B–Mn pair (neutral atoms, isolated), lowest electronic state found, relative to the separate atoms | scalar-relativistic r²SCAN (remark: not checked against measurements) | pair potential V(r) at r = 1.4 Å: 0.026 eV | pair potential V(r) at r = 1.5 Å: -0.963 eV | pair potential V(r) at r = 1.6 Å: -1.658 eV
an isolated pair of neutral B and Ag atoms, lowest electronic state found, relative to the separate atoms | scalar-relativistic PBE0 (remark: not checked against measurements) | pair potential V(r) at r = 0.125 Å: 10713.6 eV | pair potential V(r) at r = 0.15 Å: 7779.6 eV | pair potential V(r) at r = 0.2 Å: 4605.1 eV | pair potential V(r) at r = 0.25 Å: 2923.9 eV | pair potential V(r) at r = 0.3 Å: 1921.7 eV | pair potential V(r) at r = 0.35 Å: 1307.9 eV
Li–Re pair (neutral atoms, isolated), lowest electronic state found, relative to the separate atoms | scalar-relativistic ωB97M-V (remark: not checked against measurements) | pair potential V(r) at r = 0.125 Å: 9389.3 eV | pair potential V(r) at r = 0.15 Å: 6687.9 eV | pair potential V(r) at r = 0.2 Å: 3692.4 eV | pair potential V(r) at r = 0.25 Å: 2241.5 eV | pair potential V(r) at r = 0.3 Å: 1464.5 eV | pair potential V(r) at r = 0.35 Å: 1002.2 eV
Sc–Os pair (neutral atoms, isolated), lowest electronic state found, relative to the separate atoms | scalar-relativistic CCSD(T) (remark: not checked against measurements; lacks spin-orbit coupling, which matters here) | pair potential V(r) at r = 1 Å: 130.8 eV | pair potential V(r) at r = 1.1 Å: 77.94 eV | pair potential V(r) at r = 1.2 Å: 45.56 eV | pair potential V(r) at r = 1.3 Å: 25.38 eV | pair potential V(r) at r = 1.4 Å: 12.94 eV | pair potential V(r) at r = 1.5 Å: 5.504 eV
an isolated pair of neutral Al and Cd atoms, lowest electronic state found, relative to the separate atoms | scalar-relativistic PBE0 (remark: not checked against measurements) | pair potential V(r) at r = 0.2 Å: 11137.0 eV | pair potential V(r) at r = 0.25 Å: 6843.3 eV | pair potential V(r) at r = 0.3 Å: 4525.6 eV | pair potential V(r) at r = 0.35 Å: 3157.0 eV | pair potential V(r) at r = 0.4 Å: 2240.7 eV | pair potential V(r) at r = 0.45 Å: 1608.2 eV
Mo–Ba pair (neutral atoms, isolated), lowest electronic state found, relative to the separate atoms | scalar-relativistic PBE0 (remark: not checked against measurements) | pair potential V(r) at r = 2.4 Å: 0.082 eV | pair potential V(r) at r = 2.6 Å: -0.200 eV
Zr–Cs pair (neutral atoms, isolated), lowest electronic state found, relative to the separate atoms | scalar-relativistic LDA (remark: not checked against measurements) | pair potential V(r) at r = 0.8 Å: 631.4 eV | pair potential V(r) at r = 0.9 Å: 406.4 eV | pair potential V(r) at r = 1 Å: 271.8 eV | pair potential V(r) at r = 1.1 Å: 185.0 eV | pair potential V(r) at r = 1.2 Å: 126.9 eV | pair potential V(r) at r = 1.3 Å: 88.15 eV
Be–Lu pair (neutral atoms, isolated), lowest electronic state found, relative to the separate atoms | scalar-relativistic MP2 (remark: not checked against measurements) | pair potential V(r) at r = 1 Å: 38.40 eV | pair potential V(r) at r = 1.1 Å: 25.04 eV | pair potential V(r) at r = 1.2 Å: 16.92 eV | pair potential V(r) at r = 1.8 Å: 2.325 eV | pair potential V(r) at r = 2 Å: 0.845 eV | pair potential V(r) at r = 2.2 Å: 0.265 eV
an isolated pair of neutral Al and Bi atoms, lowest electronic state found, relative to the separate atoms | scalar-relativistic ωB97M-V (remark: not checked against measurements; lacks spin-orbit coupling, which matters here) | pair potential V(r) at r = 1 Å: 136.8 eV | pair potential V(r) at r = 1.1 Å: 88.60 eV | pair potential V(r) at r = 1.2 Å: 58.50 eV | pair potential V(r) at r = 1.3 Å: 39.11 eV | pair potential V(r) at r = 1.4 Å: 26.23 eV | pair potential V(r) at r = 1.5 Å: 17.46 eV
Pd–Hg pair (neutral atoms, isolated), lowest electronic state found, relative to the separate atoms | scalar-relativistic r²SCAN (remark: not checked against measurements) | pair potential V(r) at r = 0.4 Å: 8198.6 eV | pair potential V(r) at r = 0.45 Å: 5709.9 eV | pair potential V(r) at r = 0.5 Å: 4098.8 eV | pair potential V(r) at r = 0.6 Å: 2265.7 eV | pair potential V(r) at r = 0.7 Å: 1305.7 eV | pair potential V(r) at r = 0.8 Å: 767.9 eV
Cu–Cd pair (neutral atoms, isolated), lowest electronic state found, relative to the separate atoms | scalar-relativistic LDA (remark: not checked against measurements) | pair potential V(r) at r = 0.3 Å: 8693.5 eV | pair potential V(r) at r = 0.35 Å: 5834.1 eV | pair potential V(r) at r = 0.4 Å: 4057.5 eV | pair potential V(r) at r = 0.45 Å: 2926.2 eV | pair potential V(r) at r = 0.5 Å: 2104.3 eV | pair potential V(r) at r = 0.6 Å: 1104.2 eV
an isolated pair of neutral He and Cl atoms, lowest electronic state found, relative to the separate atoms | scalar-relativistic LDA (remark: not checked against measurements) | pair potential V(r) at r = 1.2 Å: 5.198 eV | pair potential V(r) at r = 1.3 Å: 3.537 eV | pair potential V(r) at r = 1.4 Å: 2.372 eV | pair potential V(r) at r = 1.5 Å: 1.561 eV | pair potential V(r) at r = 1.6 Å: 1.005 eV | pair potential V(r) at r = 1.8 Å: 0.376 eV
an isolated pair of neutral Na atoms, lowest electronic state found, relative to the separate atoms | scalar-relativistic ωB97M-V (remark: not checked against measurements) | pair potential V(r) at r = 2.4 Å: -0.451 eV | pair potential V(r) at r = 2.6 Å: -0.647 eV
Cr–Zr pair (neutral atoms, isolated), lowest electronic state found, relative to the separate atoms | scalar-relativistic CCSD(T) (remark: not checked against measurements) | pair potential V(r) at r = 0.8 Å: 299.0 eV | pair potential V(r) at r = 0.9 Å: 172.1 eV | pair potential V(r) at r = 1 Å: 101.0 eV | pair potential V(r) at r = 1.1 Å: 59.76 eV | pair potential V(r) at r = 1.2 Å: 34.88 eV | pair potential V(r) at r = 1.3 Å: 19.59 eV
Tc–Sb pair (neutral atoms, isolated), lowest electronic state found, relative to the separate atoms | scalar-relativistic CCSD(T) (remark: not checked against measurements) | pair potential V(r) at r = 2.2 Å: -1.056 eV | pair potential V(r) at r = 2.4 Å: -1.583 eV
an isolated pair of neutral Sr and Hg atoms, lowest electronic state found, relative to the separate atoms | scalar-relativistic LDA (remark: not checked against measurements) | pair potential V(r) at r = 0.8 Å: 679.2 eV | pair potential V(r) at r = 0.9 Å: 416.6 eV | pair potential V(r) at r = 1 Å: 260.9 eV | pair potential V(r) at r = 1.1 Å: 167.4 eV | pair potential V(r) at r = 1.2 Å: 109.8 eV | pair potential V(r) at r = 1.3 Å: 73.35 eV
P–Ar pair (neutral atoms, isolated), lowest electronic state found, relative to the separate atoms | scalar-relativistic MP2 (remark: not checked against measurements) | pair potential V(r) at r = 0.45 Å: 903.6 eV | pair potential V(r) at r = 0.5 Å: 674.1 eV | pair potential V(r) at r = 0.6 Å: 404.9 eV | pair potential V(r) at r = 0.7 Å: 264.3 eV | pair potential V(r) at r = 0.8 Å: 181.8 eV | pair potential V(r) at r = 0.9 Å: 124.9 eV
Be–Ne pair (neutral atoms, isolated), lowest electronic state found, relative to the separate atoms | scalar-relativistic ωB97M-V (remark: not checked against measurements) | pair potential V(r) at r = 2 Å: 0.566 eV | pair potential V(r) at r = 2.2 Å: 0.350 eV | pair potential V(r) at r = 2.4 Å: 0.207 eV | pair potential V(r) at r = 2.6 Å: 0.117 eV | pair potential V(r) at r = 2.8 Å: 0.062 eV | pair potential V(r) at r = 3 Å: 0.029 eV
Ne–Cd pair (neutral atoms, isolated), lowest electronic state found, relative to the separate atoms | scalar-relativistic Hartree-Fock (remark: not checked against measurements) | pair potential V(r) at r = 0.2 Å: 8871.8 eV | pair potential V(r) at r = 0.25 Å: 5457.7 eV | pair potential V(r) at r = 0.3 Å: 3578.5 eV | pair potential V(r) at r = 0.35 Å: 2484.6 eV | pair potential V(r) at r = 0.4 Å: 1792.0 eV | pair potential V(r) at r = 0.45 Å: 1304.7 eV
an isolated pair of neutral Li and S atoms, lowest electronic state found, relative to the separate atoms | scalar-relativistic r²SCAN (remark: not checked against measurements) | pair potential V(r) at r = 0.6 Å: 92.19 eV | pair potential V(r) at r = 0.7 Å: 55.94 eV | pair potential V(r) at r = 0.8 Å: 36.19 eV | pair potential V(r) at r = 0.9 Å: 24.67 eV | pair potential V(r) at r = 1 Å: 17.06 eV | pair potential V(r) at r = 1.1 Å: 11.39 eV
V–Hf pair (neutral atoms, isolated), lowest electronic state found, relative to the separate atoms | scalar-relativistic r²SCAN (remark: not checked against measurements) | pair potential V(r) at r = 0.3 Å: 9237.7 eV | pair potential V(r) at r = 0.35 Å: 6144.7 eV | pair potential V(r) at r = 0.4 Å: 4177.6 eV | pair potential V(r) at r = 0.45 Å: 2899.3 eV | pair potential V(r) at r = 0.5 Å: 2064.3 eV | pair potential V(r) at r = 0.6 Å: 1115.8 eV
an isolated pair of neutral Mn and I atoms, lowest electronic state found, relative to the separate atoms | scalar-relativistic PBE0 (remark: not checked against measurements) | pair potential V(r) at r = 1.3 Å: 48.13 eV | pair potential V(r) at r = 1.4 Å: 31.29 eV | pair potential V(r) at r = 1.5 Å: 20.01 eV | pair potential V(r) at r = 1.6 Å: 12.46 eV | pair potential V(r) at r = 1.8 Å: 3.949 eV | pair potential V(r) at r = 2 Å: 0.145 eV
P–Mn pair (neutral atoms, isolated), lowest electronic state found, relative to the separate atoms | scalar-relativistic CCSD(T) (remark: not checked against measurements) | pair potential V(r) at r = 2 Å: -0.600 eV
He–Cs pair (neutral atoms, isolated), lowest electronic state found, relative to the separate atoms | scalar-relativistic LDA (remark: not checked against measurements) | pair potential V(r) at r = 1.4 Å: 8.872 eV | pair potential V(r) at r = 1.5 Å: 6.430 eV | pair potential V(r) at r = 1.6 Å: 4.627 eV | pair potential V(r) at r = 1.8 Å: 2.342 eV | pair potential V(r) at r = 2 Å: 1.156 eV | pair potential V(r) at r = 2.2 Å: 0.565 eV